Calculated properties

| Compound | Space group | Theory | Remark | Energy of mixing from Zn2Ge3O8 and Zn2Sn3O8 in the C2/m structure [meV/atom] |
|---|---|---|---|---|
| Zn2SnGe2O8 | No. 12 | r²SCAN | doubtful: the cell and its end members may not have kept one structure | 29.21 |